First-principles data

Calculations on tetragonal CuHg2AlSe4 (copper mercury aluminum selenide) in I-42m with DFT (PBEsol) yield a K0 of 61 GPa.
Calculations on hexagonal TiAl2 intermetallic in P6_222 (in the TiSi2 lattice) with DFT (r2SCAN) yield an average nearest-neighbor distance of 2.557 Å and a mean distance between the aluminum site and the 10 closest atoms of 2.664 Å.
Calculations on CGeSi8 in R3m with v2-sregTM yield a DOS within ~0.2 eV of EF of 0.060 states/eV per atom.
Calculations on trigonal VWP2 (vanadium tungsten phosphide) in P-3m1 with SevenNet-l3i5 (machine-learned potential) yield a cell volume per atom of 13.9 Å3/atom.
Calculations on Fe2As2O7 in C2/m with DFT (PBEsol) yield a softest optical mode frequency at q = 0 (negative if unstable) of -74.57 1/cm.
With DFT (r2SCAN), we obtain for Sc2GeSi2 in P4/mbm a calculated electronic band gap of 0.00 eV.
With r2SCAN+D3(BJ), we obtain for monoclinic PtCl3I in C2/m ((001) in-plane biaxial strain of +1.2%) (remark: doubtful: this method may have relaxed the cell to another structure than the given one) a calculated minimum direct band gap of 0.644 eV.
Calculations on monoclinic NaIn2GaI4 (sodium indium gallium iodide) in P2/m (under uniaxial strain of -0.75% in the [001] direction) with rev-vdW-DF2 yield an E_strained − E_unstrained of 0.092 meV/atom and an axial stress under uniaxial loading (tensile positive) of -0.095 GPa.
With PET-OMat-S (machine-learned potential), we obtain for hexagonal LaNi2Ga intermetallic in P6_3/mmc a softest optical mode frequency at q = 0 (negative if unstable) of 48.22 1/cm.
With DFT (r2SCAN), we obtain for trigonal Sn5Si2C in P3m1 (P = 8 GPa) a cell volume per atom of 23.5 Å3/atom.
Calculations on monoclinic Sr5BaS2Se4 in Cm with hybrid DFT (HSE06) yield a mean Ba–neighbor distance (6 nearest neighbors) of 3.190 Å and a mean Sr–neighbor distance (6 nearest neighbors) of 3.116 Å.
With HSEsol, we obtain for hexagonal YPtAl intermetallic in P-62m a K0 of 123 GPa.